Computed values

Li2ZnGeO4 [#12] by PBE+D3 → directionally averaged hole effective mass (harmonic mean) 1.394 m0
LaSbO4 [#36] by DFT (r2SCAN) (remark: doubtful) → directionally averaged hole effective mass (harmonic mean) 1.962 m0